Calculated properties

Compound	Space group	System	Method	Remark	Result
ordered Ge0.25Si0.75	P2/m, monoclinic	-	DFT (PBE)	-	volume per atom 21.1 A^3/atom
CoNiSi2	Pmc21	-	DFT (PBE)	-	near-Fermi-level density of states (DOS, window half-width ≈ 0.4 eV) 0.340 states/eV per atom
AlAs	-	(110) film, about 14 Å thick, with N for the outermost As	DFT-LDA	-	E_vac − E_F 4.84 eV
CoAg	R-3m, rhombohedral	-	DFT (PBE)	-	enthalpy of formation 0.43 eV per atom
TiO	P-6m2, hexagonal	(11-20) surface plane, t_film = 4.2 Å	DFT (PBEsol)	-	near-Fermi-level density of states (DOS, window half-width ≈ 0.2 eV) 1.163 states/eV per atom
ordered Hf0.2Ti0.8N	R-3m, rhombohedral	neutral Ti antisite on the Hf site, calculated in a cell of 40 atoms	r2SCAN+SOC	-	near-Fermi-level density of states (DOS, window half-width ≈ 0.4 eV) 0.402 states/eV per atom
Cs2Li2Br3Cl	P4mm	-	DFT (r2SCAN)	-	volume per atom 32.5 A^3/atom
ordered W0.5Mo0.5S2	P-3m1, trigonal	Sb substitutional on Mo, substituted fraction x = 1/8	PBE+D3(BJ)	doubtful	total magnetization of the cell 0.954 μ_B